DFT results

We ran RPBE//rev-vdW-DF2 on the reaction Ni(Me-amd)* + H* → Ni* + HMe-amd* on Ni-terminated δ-Ni2Si(100) (axes b < a < c) (HMe-amd: N,N'-dimethylacetamidine, Me-amd: N,N'-dimethylacetamidinate) (remark: this method puts whole depositions too far uphill) and found that its reaction energy at infinite separation of the adsorbed species is -0.06 eV. When the reaction Mo(NtBu)2(NMe2)2 → Mo(NtBu)2(NMe2)* + NMe2* (Mo(NtBu)2(NMe2)2 = bis(tert-butylimido)bis(dimethylamido)molybdenum) at a full inhibitor layer of bis(dimethylamino)dimethylsilane (bound by SiMe2(NMe2)2 → SiC4H12N* + C2H6N*; 1.3 per nm²), less one molecule per cell, on bare W(110) surface (1.48 nm² cell) is calculated with optB88-vdW//r2SCAN+rVV10 (remark: not checked against measurements; the inhibitors move aside, over an unknown barrier), the energy of the adsorbed products relative to the separated reactants is -3.57 eV. When the reaction CH2C(O)CHCHC(CC)CC* + O* → CH2C(O)CHCC(CC)CC* + OH* on Ru(10-11) is calculated with optB88-vdW//rev-vdW-DF2 (remark: not checked against measurements), the reaction energy at infinite separation of the adsorbed species is 0.71 eV. We ran ωB97M-V//r2SCAN+rVV10 on the reaction Hacac → acac* + H* (by O-H scission, opening one of the surface's Si-N bonds; Hacac = acetylacetone (enol)) on β-Si3N4(0001) surface terminated with 6.0 OH nm⁻² and 6.0 NH nm⁻² (1.50 nm² cell) (remark: not checked against measurements; the slab has a lower form) and found that its energy of the adsorbed products relative to the separated reactants is 0.64 eV. We ran RPBE//rev-vdW-DF2 on the reaction HI* + Cl* → HCl* + I* on Mo(110) precovered with 8.9 Cl per nm² (1.12 nm² cell) (remark: not checked against measurements; the layer rearranges into a higher form than its reference, and a lower one may exist) and found that its reaction energy at infinite separation of the adsorbed species is -0.06 eV. We ran optB88-vdW//rev-vdW-DF2 on Hf(NH2)Cl(a) → HfCl(a) + NH2(a), HfN(100), Hf/N termination (remark: this method puts whole depositions too far uphill; the program warned about an electronic state) and found that its reaction energy at infinite separation of the adsorbed species is 1.42 eV. When CH3CCH* → CH3CC* + H* on the Al-terminated Al3Ti(110) surface is calculated with RPBE//rev-vdW-DF2 (remark: not checked against measurements), the reaction energy at infinite separation of the adsorbed species is 0.64 eV. We ran optB88-vdW//rev-vdW-DF2 on the cleavage of adsorbed CH3C into adsorbed CH2C and one H adatom on the Si-terminated (021) face of TiSi2 in the C49 structure (lattice constants ordered a < c < b) (remark: not checked against measurements) and found that its reaction energy at infinite separation of the adsorbed species is 0.36 eV. When the reaction Si-O + HBr → Si-Br + H-O of one molecule with one Si-O bond in porous methylated silica glass (SiCOH) containing two CH3 groups per three Si (modeled by Si27C18O45H54) (lowest found in a search over such bonds) is calculated with PBE0-D3(BJ) on r2SCAN+rVV10 geometries (remark: the same calculation in r2SCAN+rVV10 missed its lab check on reaction energies; the glass is a bond-switching model), the product-state energy with the free molecule plus empty glass as the zero of energy (negative = more stable) is -0.26 eV. When the reaction BH2* + H* → BH* + H2(g) (elimination from an adsorbed fragment; the group's H leaves with the other site's H, and its B atom bonds to that site) at two bonded surface atoms (Si-BH2 and Si-H) on otherwise H-covered Si(110) (1.25 nm² cell) is calculated with r2SCAN+rVV10 (remark: not checked against measurements), the reaction energy ΔE with the products at infinite separation is 1.89 eV, the reaction energy (to the adsorbed products, before desorption) is 1.86 eV and the gaseous product desorption energy is 0.03 eV. We ran rev-vdW-DF2 on the reaction AlH(CH3)2F* + RhF5* → Al(CH3)2F* + RhHF5* on Al/Rh-terminated RhAl(110) (remark: this method puts whole depositions too far uphill; a pose with a barely broken bond is lower; the surface itself rearranges) and found that its reaction energy at infinite separation of the adsorbed species is 1.30 eV. We ran optB88-vdW//rev-vdW-DF2 on the formation of Ni(TMEDA)Cl* and Al(CH3)2Cl* from Ni(TMEDA)Cl2* and Al(CH3)2* over Al/Ni-terminated NiAl(110) (tmeda: tetramethylethylenediamine) (remark: this method puts whole depositions too far uphill) and found that its reaction energy at infinite separation of the adsorbed species is -1.15 eV. When Si2H6* dissociation to 2 SiH3* on Rh(111) pre-covered with 9.9 Si atoms/nm² (1.01 nm² cell) is calculated with RPBE//rev-vdW-DF2 (remark: not checked against measurements), the reaction energy at infinite separation of the adsorbed species is -1.18 eV. When the elementary step AlH(CH3)2F* + TaF4* → Ta(CH3)F4* + AlH(CH3)F* on Al-terminated Al3Ta(110) is calculated with rev-vdW-DF2 (remark: this method puts whole depositions too far uphill), the reaction energy at infinite separation of the adsorbed species is -0.01 eV. We ran HSE06-D3(BJ)//r2SCAN+rVV10 on the reaction RuCpEt(CO)2 → Ru(C5H5)Et(CO)* + CO (RuCpEt(CO)2 = dicarbonyl(cyclopentadienyl)(ethyl)ruthenium) at a full inhibitor layer of (dimethylamino)trimethylsilane (bound by SiMe3(NMe2) + H* → SiC3H9* + C2H7N; 0.7 per nm²) on SiOCH, modeled as methylated amorphous SiO2 with 2.8 Si-CH3 and 1.4 OH per nm² (1.45 nm² cell) (remark: not checked against measurements; one patch of a glass that a learned potential made; the slab may have a lower form) and found that its energy of the adsorbed products relative to the separated reactants is 1.36 eV. We ran rev-vdW-DF2//r2SCAN+rVV10 on the reaction MoCl5 → MoCl4* + Cl* at a full inhibitor layer of 3-hexyne (bound by hexyne → C6H9* + ½ H2; 2.7 per nm²), less one molecule per cell, on bare Cu(111) surface (1.48 nm² cell) (remark: not checked against measurements; the inhibitors move aside, over an unknown barrier) and found that its energy of the adsorbed products relative to the separated reactants is -2.49 eV. We ran RPBE//rev-vdW-DF2 on the reaction MoCl* + H* → Mo* + HCl* on Mo/Si-terminated tetragonal MoSi2(110) (remark: this method puts whole depositions too far uphill) and found that its reaction energy at infinite separation of the adsorbed species is 1.99 eV. When the reaction CH3CH2CHC* → CH3CHCHC* + H* on Si-terminated CoSi2(111) is calculated with RPBE//rev-vdW-DF2 (remark: not checked against measurements), the reaction energy at infinite separation of the adsorbed species is 0.28 eV. We ran RPBE//rev-vdW-DF2 on the reaction IrO(Cp)* → IrO* + (Cp)* on Ir(111) (remark: this method puts whole depositions too far uphill) and found that its reaction energy at infinite separation of the adsorbed species is -0.66 eV. When the reaction MoOF4 → MoOF3* + F* (with one of the surface's OH pulled off it and onto the Mo) on amorphous Al2O3 with 7.2×10¹⁴ OH/cm² (1.11 nm² cell) is calculated with optB88-vdW//r2SCAN+rVV10 (remark: not checked against measurements; one patch of a glass that a learned potential made; the slab has a lower form), the energy of the adsorbed products relative to the separated reactants is -2.06 eV. When the reaction O-H* + Hf(MeCp)2Me2 → O-Hf(MeCp)Me2* + MeCpH (Hf(MeCp)2Me2 = dimethylbis(methylcyclopentadienyl)hafnium) at a full inhibitor layer of bis(dimethylamino)dimethylsilane (bound by SiMe2(NMe2)2 + H* → SiC4H12N* + C2H7N; 1.7 per nm²), less one molecule per cell, on amorphous HfO2 with 6.7×10¹⁴ OH/cm² (1.19 nm² cell) is calculated with r2SCAN+rVV10 (remark: not checked against measurements; a surface atom is drawn up, over an unknown barrier; one patch of a glass that a learned potential made), the energy of the adsorbed products relative to the separated reactants is -0.06 eV and the overall reaction energy, separated reactants to separated products is 0.78 eV. When the reaction Bi (adatom) + Sb (top layer) → Bi (top layer) + Sb (adatom) (an adatom's exchange into the top layer) on bare GaSb(110) (1.58 nm² cell) is calculated with rev-vdW-DF2//r2SCAN+rVV10 (remark: not checked against measurements), the net energy change on reaction, ΔE is 0.21 eV. When the reaction SiHCl(g) → SiHCl* (addition to dangling bonds; the Si atom bridges the two sites) at two bonded surface atoms (bare Si and bare C) on otherwise H-covered 4H-SiC(11-20) (1.07 nm² cell) is calculated with RPBE//r2SCAN+rVV10 (remark: not checked against measurements), the reaction energy ΔE, separated reactants → product is -2.02 eV. We ran rev-vdW-DF2 on CCN* → C2* + N* on Ni/Si-terminated NiSi(111) (remark: not checked against measurements) and found that its reaction energy at infinite separation of the adsorbed species is 0.30 eV. When the reaction IMe → C5H7N2* + H* (by C-H scission, on the surface's metal atoms; IMe = 1,3-dimethylimidazol-2-ylidene) on TiN(100) (clean surface) (1.16 nm² cell) is calculated with RPBE//r2SCAN+rVV10 (remark: not checked against measurements), the energy of the adsorbed products relative to the separated reactants is 0.16 eV. When the splitting of CH3NCH* into CH3N* and CH* on the NbSi2(10-12) surface with silicon as the outermost layer is calculated with optB88-vdW//rev-vdW-DF2 (remark: not checked against measurements), the reaction energy at infinite separation of the adsorbed species is -1.10 eV. When the elementary step H2O* + Cl* → HCl* + OH* on Co(0001) is calculated with rev-vdW-DF2 (remark: not checked against measurements), the reaction energy at infinite separation of the adsorbed species is 1.15 eV. We ran RPBE//rev-vdW-DF2 on CH2CH* → CH2C* + H* on Co/Si-terminated CoSi(100) (remark: not checked against measurements) and found that its reaction energy at infinite separation of the adsorbed species is 0.90 eV. When the reaction C5H7O2* + H* → Hacac at a full inhibitor layer of acetylacetone (enol) (bound by Hacac + OH* → C5H7O2* + H2O; 2.8 per nm²) on Cu2O(100) with 5.6 bridging OH per nm² (a model of copper's native oxide) (1.43 nm² cell) is calculated with HSE06-D3(BJ)//r2SCAN+rVV10 (remark: r2SCAN+rVV10 missed its lab check on layers' densities and losses; its electronic state is in doubt), the reaction energy with products at infinite separation is 3.79 eV and the by-product desorption energy is 1.57 eV. When the reaction HCl* → Cl* + H* on Al-terminated RuAl(100) precovered with 20.5 O per nm² (1.07 nm² cell) is calculated with optB88-vdW//rev-vdW-DF2 (remark: not checked against measurements; the surface itself rearranges; the layer rearranges into a lower form than its reference; an adsorbed state may be short-lived; the layer has a lower arrangement that the search missed; may include a further rebuilding of the surface), the reaction energy at infinite separation of the adsorbed species is -1.45 eV. When SiClN(CH3)2* dissociation to SiN(CH3)2* + Cl* on Si-terminated PtSi(011) (cell axes ordered b < a < c) is calculated with r2SCAN+rVV10//rev-vdW-DF2 (remark: not checked against measurements), the reaction energy at infinite separation of the adsorbed species is -0.14 eV.